{"compound": "ZrTiSi", "space_group": "P4/nmm", "method": "hybrid DFT (HSE06)", "calculated band gap [eV]": 0.00}
{"compound": "Rb2NaSbO4", "space_group": "I-4, no. 82", "system": "lattice fixed to that of K2NaSbO4", "method": "DFT (r2SCAN)", "calculated band gap [eV]": 3.60}
{"compound": "strontium titanium oxide (SrTiO3)", "space_group": "R-3c, no. 167", "method": "LAK", "calculated band gap [eV]": 2.42, "measured": "SrTiO3 (Pm-3m): band gap = 3.22 eV"}
{"compound": "K2AgBr7", "space_group": "I4/mmm, no. 139", "method": "DD-RSH-CAM", "calculated band gap [eV]": 1.39}